Calculations on the decomposition of surface-bound HCOOH to surface-bound HCOO and H on Mo(110) with 10.7 coadsorbed CO per nm² (1.12 nm² surface supercell) with r²SCAN+rVV10//rev-vdW-DF2 (remark: the same calculation in rev-vdW-DF2 missed its lab check on clean surfaces' barriers; any barrier to entering the layer is left out) yield an apparent activation energy relative to the gas-phase reactant of -0.14 eV.
Calculations on the decomposition of surface-bound CH₃CH₂OH to surface-bound CH₃CH₂O and H on Rh(111) with 3.0 coadsorbed CH₂CHCH₂ per nm² (1.01 nm² surface supercell) with optB88-vdW//rev-vdW-DF2 (remark: the same calculation in rev-vdW-DF2 missed its lab check on clean surfaces' barriers; any barrier to entering the layer is left out) yield an apparent activation energy relative to the gas-phase reactant of 0.03 eV.
Calculations on the reaction MoF6* → MoF5* + F* on Si-terminated tetragonal MoSi2(112) precovered with 7.3 F per nm² (1.24 nm² cell) with r²SCAN+rVV10//rev-vdW-DF2 (remark: the same calculation in rev-vdW-DF2 missed its lab check on clean surfaces' barriers; the surface itself rearranges; the layer rearranges into a higher form than its reference, and a lower one may exist; may include a further rebuilding of the surface; any barrier to entering the layer is left out; the saddle is mainly another motion than the bond's breaking) yield an apparent activation energy relative to the gas-phase reactant of -1.20 eV.
With RPBE//rev-vdW-DF2, we obtain for Ni(PF₃)₄_ads → Ni(PF₃)₃_ads + PF₃_ads on the Ni/Si-terminated (111) face of NiSi (areal density of preadsorbed Si = 2.6 nm⁻²) (1.54 nm² surface supercell) an apparent activation energy relative to the gas-phase reactant of 1.62 eV.
Calculations on the reaction Ti(CH3)Cl3* → Ti(CH3)Cl2* + Cl* on Si-terminated C54-TiSi2(111) precovered with 17.6 H per nm² (1.36 nm² cell) with rev-vdW-DF2 (remark: this method missed its lab check on clean surfaces' barriers; the layer has a lower arrangement that the search missed; the barrier may be far too high, as the path may not begin at the reactant's lowest pose; the saddle has no imaginary mode on a rigid slab; the surface itself rearranges; the search may have missed a lower arrangement of the layer; may include a further rebuilding of the surface) yield an apparent activation energy relative to the gas-phase reactant of 0.34 eV and a coverage-induced shift of the transition-state energy from its clean-surface value, both relative to the gas phase of 0.66 eV.
Calculations on the reaction N2H4* → 2 NH2* on Ru(0001) precovered with 1.9 chd per nm² (1.59 nm² cell, chd: 1,3-cyclohexadiene) with rev-vdW-DF2 (remark: this method missed its lab check on clean surfaces' barriers; any barrier to entering the layer is left out) yield an apparent activation energy relative to the gas-phase reactant of -0.99 eV.
Calculations on SiH₄(ads) → SiH₃(ads) + H(ads) on Si-terminated IrSi(011), axes b < a < c, at an F precoverage of 5.7 nm⁻² (1.57 nm² surface supercell) with RPBE//rev-vdW-DF2 (remark: the layer has a lower arrangement that the search missed; the saddle has no imaginary mode on a rigid slab; the surface itself rearranges; the layer rearranges into a lower form than its reference) yield an apparent activation energy relative to the gas-phase reactant of -0.47 eV.
Calculations on SiH₃N(CH₃)₂(a) → N(CH₃)₂(a) + SiH₃(a) on Si-terminated CoSi₂(111) with 6.3 adsorbed CH₂CHCH₂ per nm² (1.12 nm² surface supercell) with RPBE//rev-vdW-DF2 (remark: the barrier may be too high, as the path starts above the reactants' lowest state; the surface itself rearranges; the layer rearranges into a higher form than its reference, and a lower one may exist; the search may have missed a lower arrangement of the layer; the barrier may be too low, as DFT didn't follow the whole path; a lower path may have been missed) yield an apparent activation energy relative to the gas-phase reactant of 8.90 eV.
Calculations on the reaction Ru(chd)(CO)3* → Ru(cyclo[CH2CHCHCHCHCH])(CO)3* + H* on Al-terminated RuAl(100) precovered with 1.2 chd per nm² (1.61 nm² cell, chd: 1,3-cyclohexadiene) with rev-vdW-DF2 (remark: this method missed its lab check on clean surfaces' barriers; any barrier to entering the layer is left out) yield an apparent activation energy relative to the gas-phase reactant of -0.15 eV.
Calculations on the reaction H2* → 2 H* on Al-terminated γ-TiAl(110) precovered with 13.9 N per nm² (1.37 nm² surface supercell) with rev-vdW-DF2 (remark: this method missed its lab check on clean surfaces' barriers; the layer has a lower arrangement that the search missed; the surface itself rearranges; counts from the reactant's rearranged layer; the top may be too high, as its layer is in a higher form than the reactant's; may include a further rebuilding of the surface; a lower path may have been missed) yield an apparent activation energy relative to the gas-phase reactant of 0.30 eV.
With RPBE//rev-vdW-DF2, we obtain for the TiBr₄* → TiBr₃* + Br* step on Al-terminated Al₃Ti(110) at a CH₃CH(CH₂)CH₃ precoverage of 3.6 nm⁻² (1.4 nm² surface supercell) (remark: the layer rearranges into a higher form than its reference, and a lower one may exist) an apparent activation energy relative to the gas-phase reactant of 3.43 eV.
With r²SCAN+rVV10//rev-vdW-DF2, we obtain for the reaction Al(Me-amd)I2* → Al(Me-amd)I* + I* on Al/Ir-terminated IrAl(110) (Me-amd: N,N'-dimethylacetamidinate) (remark: the same calculation in rev-vdW-DF2 missed its lab check; the barrier may be too low, as DFT didn't follow the whole path) an apparent activation energy relative to the gas-phase reactant of -2.84 eV.
Calculations on the reaction ScCp3* → ScCp2* + (Cp)* on Al/Sc-terminated Al3Sc(111) precovered with 6.9 H per nm² (2.03 nm² surface supercell) with rev-vdW-DF2 (remark: this method missed its lab check on clean surfaces' barriers; the surface itself rearranges; the search may have missed a lower arrangement of the layer; any barrier to entering the layer is left out; only an estimate, as no saddle converged) yield an apparent activation energy relative to the gas-phase reactant of -0.79 eV.
With RPBE//rev-vdW-DF2, we obtain for the reaction HCOOH* → HCO* + OH* on Ir(111) precovered with 2.9 PF3 per nm² (1.03 nm² cell) (remark: any barrier to entering the layer is left out) an apparent activation energy relative to the gas-phase reactant of 0.80 eV.
Calculations on the reaction Cu(hfac)(cod)* → Cu(CF3C(O)CC(CF3)O)(cod)* + H* on Al-terminated θ-CuAl2(001) precovered with 1.6 hfac per nm² (1.83 nm² cell, cod: 1,5-cyclooctadiene, hfac: hexafluoroacetylacetonate) with RPBE//rev-vdW-DF2 (remark: the surface itself rearranges; the layer rearranges into a higher form than its reference, and a lower one may exist) yield an apparent activation energy relative to the gas-phase reactant of 2.78 eV.
Calculations on the elementary step NbF₅* → NbF₄* + F* on the Si termination of NbSi₂(10-12) at 16.9 nm⁻² Nb precoverage (1.53 nm² surface supercell) with optB88-vdW//rev-vdW-DF2 (remark: the same calculation in rev-vdW-DF2 missed its lab check on clean surfaces' barriers; the surface itself rearranges; the layer rearranges into a lower form than its reference; the layer is metastable; only an estimate, as no saddle converged) yield an apparent activation energy relative to the gas-phase reactant of -5.11 eV and a coverage-induced shift of the transition-state energy from its clean-surface value, both relative to the gas phase of -4.34 eV.
Calculations on the reaction C2H2* → 2 CH* on Si-terminated Mo3Si(110) precovered with 11.8 N per nm² (1.35 nm² cell) with r²SCAN+rVV10//rev-vdW-DF2 (remark: the same calculation in rev-vdW-DF2 missed its lab check on clean surfaces' barriers; the layer has a lower arrangement that the search missed; the surface itself rearranges; the layer rearranges into a lower form than its reference; may include a further rebuilding of the surface; any barrier to entering the layer is left out) yield an apparent activation energy relative to the gas-phase reactant of -1.40 eV.